According to LAK on r2SCAN geometries, an In atom (bonded to 6 O at 2.07 to 2.32 Å) in amorphous InGaZnO<sub>4</sub> quenched at 270 K/ps (quenched sample no. 2, free of defects) (remark: such values missed their lab check, which had only other elements; a learned potential made the glass; the sign means little, as η is near 1) has a quadrupole coupling C_Q of ¹¹⁵In of 272 MHz.